Computed values

According to r2SCAN+rVV10//rev-vdW-DF2, the reaction Cu(hfac)(vtms)* + H* → Cu(vtms)* + Hhfac* on Al/Cu-terminated η2-CuAl(001) (axes b < c < a) (Hhfac: hexafluoroacetylacetone (enol), hfac: hexafluoroacetylacetonate, vtms: vinyltrimethylsilane, SiC5H12) (remark: this method puts whole depositions too far uphill) has a reaction energy at infinite separation of the adsorbed species of -0.13 eV. According to RPBE//rev-vdW-DF2, the reaction cod* → cyclo[CH2CH2CHCHCH2CHCHCH]* + H* on Ir(100) (cod: 1,5-cyclooctadiene) (remark: not checked against measurements) has a reaction energy at infinite separation of the adsorbed species of -0.58 eV. According to r2SCAN on r2SCAN+rVV10 geometries, the reaction La-O + HBr → La-Br + H-O of one molecule with one La-O bond in a-LaAlO3 (one representative bond of length 2.43 Å between the attacked La (bound to 8 O) and the departing O (bound to 4 La, at 103°, 105° and 110° to the bond)) (remark: the same calculation in r2SCAN+rVV10 missed its lab check on reaction energies; a learned potential made the glass; other bonds change too; the search is unsure in glasses with a metal; the molecule falls apart with no barrier; the attacked bond doesn't fully break; includes a lasting rearrangement of the glass) has an energy change on reaction, starting from the free gas and the gas-free glass (negative when favoured) of 0.81 eV. At the HSE06-D3(BJ)//r2SCAN+rVV10 level, the reaction F* + H* → HF(g) (recombinative desorption) at two neighbouring top atoms (Ge-F and Sn-H) on otherwise H-terminated Ge(111) (A = 1.25 nm² per surface cell) (remark: not checked against measurements) shows an overall reaction energy, products separated of 1.52 eV, a reaction energy with products still adsorbed of 1.18 eV and a desorption energy of the volatile product of 0.34 eV. At the RPBE//r2SCAN+rVV10 level, the reaction O-H* + BCl3 → O-BCl2* + HCl (first ligand exchange) on hydroxylated wz-ZnO(10-10) surface bearing 3.0 terminal and 3.0 bridging OH plus 3.0 H2O per nm² (A = 1.34 nm² per surface cell) (remark: not checked against measurements) shows an overall reaction energy at the best site found, separated reactants to separated products of -0.11 eV. According to RPBE//rev-vdW-DF2, N(CH3)2* → CH3NCH2* + H* on the Al-terminated D0₂₃ ZrAl3(110) surface (remark: not checked against measurements) has a reaction energy at infinite separation of the adsorbed species of 1.18 eV. At the r2SCAN+rVV10 level, the reaction CH3* + H* → CH2* + H2(g) (elimination from an adsorbed fragment; the group's H leaves with the other site's H) at two neighbouring atoms of a step's edge (C-CH3 and C-H) on otherwise H-covered 4H-SiC(0001) with bilayer steps (2.62 nm² cell) (remark: not checked against measurements) shows an overall reaction energy, products separated of 3.92 eV, a reaction energy with products still adsorbed of 3.84 eV and a desorption energy of the volatile product of 0.08 eV. At the optB88-vdW//rev-vdW-DF2 level, the formation of Al(CH3)2* and H* from AlH(CH3)2* on the Al/Ir-terminated IrAl(110) slab with PF3 preadsorbed at a surface density of 2.9 nm⁻² (in-plane cell area 1.02 nm²) (remark: this method puts whole depositions too far uphill; a bond is so stretched that an adsorbate may be little more than its pieces) shows a reaction energy at infinite separation of the adsorbed species of -0.14 eV. At the r2SCAN+rVV10//rev-vdW-DF2 level, the reaction CH3N(CH)CH2* → CH3N(CH)CH* + H* on Al/Ru-terminated RuAl(110) (remark: not checked against measurements; the slab's lower magnetic state isn't used) shows a reaction energy at infinite separation of the adsorbed species of -0.58 eV. At the r2SCAN on r2SCAN+rVV10 geometries level, the reaction Al-O + H2 → Al-H + H-O of one molecule with one Al-O bond in a-Zr2Al2O7 (breaking one 1.81 Å bond picked to give a low-energy product, where the target Al has 5 bonds to O and the outgoing O has 2 to Al and 1 to Zr, the breaking one meeting the others at 104° and 136°) (remark: the same calculation in r2SCAN+rVV10 missed its lab check on reaction energies; a learned potential made the glass; other bonds change too; the search is unsure in glasses with a metal; the attacked bond doesn't fully break) shows an energy change on reaction, starting from the free gas and the gas-free glass (negative when favoured) of 1.00 eV. At the r2SCAN+rVV10//rev-vdW-DF2 level, the reaction Ir(CH2CHCH2)(CH2CCH2)* → Ir(CH2CHCH2)* + CH2CCH2* on Si-terminated IrSi(011) (axes b < a < c) precovered with 15.3 Si per nm² (1.57 nm² cell) (remark: this method puts whole depositions too far uphill; the surface itself rearranges; an adsorbed state may be short-lived; the layer is metastable) shows a reaction energy at infinite separation of the adsorbed species of -1.95 eV. At the PBE0-D3(BJ) on r2SCAN+rVV10 geometries level, the reaction Si-N + HCl → Si-Cl + H-N of one molecule with one Si-N bond in a-SiCN:H with 21 at.% H (modeled as Si46N32C26H28) (cleavage of one typical 1.73 Å bond between the attacked Si (bonded to 2 N, 2 C) and N (bonded to 3 Si, at 121° and 122° to the cleaved bond)) (remark: the same calculation in r2SCAN+rVV10 missed its lab check on reaction energies; the glass is a bond-switching model; this glass's gap and easiest reactions may be those of defects; the attacked bond doesn't fully break) shows an energy change on reaction, starting from the free gas and the gas-free glass (negative when favoured) of 1.38 eV.